Computed values

the gas-phase reaction ReCp(C2Me2)(CO)2 → ReCp(C2Me2)(CO) + CO, C2Me2: 2-butyne by a collision-limit estimate on CCSD(T)//PBE0-D3(BJ) (remark: not checked against measurements) -> log10 of an upper bound on the high-pressure rate constant in s⁻¹ (200 °C) 4.0, log10 of an upper bound on the high-pressure rate constant in s⁻¹ (300 °C) 6.6, log10 of an upper bound on the high-pressure rate constant in s⁻¹ (400 °C) 8.3
gas-phase ion-pair formation e⁻ + AlMe2(iPr) → AlMe(iPr)⁺ + CH3⁻ + e⁻ by ωB97M-V//ωB97X-D3(BJ) (remark: not checked against measurements) -> thermochemical threshold energy at 0 K 9.47 eV
Si-Cl cleavage by HF(aq) in SiH₃-Cl, 3 additional explicit water molecules, 1 M etchant, associative mechanism by r2SCAN-D4/SMD//B3LYP-D4 (remark: this method missed its lab check; rough, as its top isn't a saddle) -> Gibbs energy barrier at 25 °C (largest rise from the reactants or any minimum reached first) 40.0 kJ/mol, log10 of the Eyring rate per bond in s⁻¹ (25 °C, 1 mol/L of etchant) 5.8
SiO₂(0001) (α-quartz, 9.7 geminal SiOH/nm²), etch step (*O)2SiF(OH) + HF(g) + NH3(g) → (*O)2SiF2 + H2O(g) + NH3(g) (HF replacing OH, with NH3 as the proton's relay), periodic slab with a lateral area of 1.44 nm² by HSE06-D3(BJ)//r2SCAN+rVV10 (remark: r2SCAN+rVV10 missed its lab check on barriers; a higher saddle may lie on the way; the saddle covers only a later part of the step; the saddle covers only part of the step; the saddle may be that of another motion) -> reverse barrier (from an intermediate) 0.41 eV